Simulation summary

Calculations on a (001)-oriented surface of Cs$_2$PdH$_2$ (Pnnm, #58) (16.3 Å slab) with r2SCAN+SOC yield a calculated direct gap E$_g$,dir of 1.981 eV. With r2SCAN+rVV10, we obtain for manganese on the ruthenium site (14-fold site) in Ru$_2$PtNiAl$_4$ (P4mm, #99) (1/8 substitution) an energy of substitution of 0.54 eV. Calculations on Ge substituting for Sn in Pb5SnS5Se (P3m1) (1 in 4) with HSE06 hybrid DFT (remark: doubtful: it includes the strain energy of another functional's geometry) yield an energy of substitution of 0.48 eV. With BEEF-vdW, we obtain for the (010) surface of Al5P2As2Sb (Cm) (4.0 Å film) an E$_{vac}$ − E$_{VBM}$ of 5.85 eV. Calculations on B$_3$P$_2$N (Cmcm, #63) with r2SCANh yield a calculated electronic band gap of 0.50 eV. Calculations on a (11$\bar{2}$0)-oriented surface of LaTaSi$_3$ (P6$_3$/mmc, #194) (9.3 Å slab) with r2SCAN meta-GGA yield a mean NN distance of 2.545 Å, a vertical distance between the film's topmost and bottommost nuclei of 8.556 Å and a min. internuclear distance of 2.346 Å. With DFT (PBEsol), we obtain for a (001)-oriented surface of Ag$_2$ClF$_2$ (Fddd, #70) (9.5 Å slab) a WF of 6.32 eV. With r2SCAN meta-GGA, we obtain for substitutional rhenium in α-Sn (Fd$\bar{3}$m, #227) (1/32 substitution) an a of 6.531 Å, a mean distance between the dopant and its 4 nearest neighbours of 2.602 Å and a volume change per atom of -1.658 %.